Computed values

With r²SCAN+SOC, we obtain for Pt3ZnGa2 [P4/mmm] (remark: doubtful: it includes the strain energy of another functional's geometry) a formation energy from the elements of -0.51 eV per atom.

With DFT (PBEsol), we obtain for ordered W₀.₅Mo₀.₅Pt [I4/mmm] an intrinsic resistivity at 300 K of 25.6 μΩ·cm.

Calculations on ordered GaP₀.₄As₀.₄Sb₀.₂ [Imm2] with B3LYP yield a calculated minimum direct energy gap of 1.534 eV.

Calculations on ordered WS₀.₇₅Se₁.₂₅ [P3m1] (-1.2% equibiaxial strain in (0001)) with M08-SO yield a calculated bandgap energy of 2.97 eV.